compound, case, method, remark, average ECN of Si, ⟨d_bond⟩ of Si [Å], avg. Si partial charge (Bader) [e], mean bond-vector change far from the dopant atoms [Å]
"substrate-free ZrO2 film 6 cation layers thick, cut parallel to the (-111) plane of the monoclinic P21/c crystal", "with 2 H2O taken up on each face, doped with 1 Si for Zr per 44 Å² cell, dopants in the outermost cation layer", r²SCAN+rVV10, not checked against measurements; includes a lasting rearrangement of the host, 4.0, 1.625, 3.21, 0.02
free-standing (001) slab of antipolar orthorhombic (Pbca) HfO2 with 6 cation layers, "clean film indexed on a 10.0 × 5.2 × 5.0 Å cell, 1 Si_Hf per 52 Å² surface supercell, dopants in the outer cation layer", r²SCAN+rVV10, not checked against measurements, 4.9, 1.728, 3.21, 0.01
a free-standing (110) film of 6 cation layers cut from rutile (P42/mnm) GeO2, "2×1 cell, bare, doped with 1 Si for Ge per 36 Å² cell, dopants in the middle layers", r²SCAN+rVV10, not checked against measurements, 6.0, 1.814, 3.26, 0.01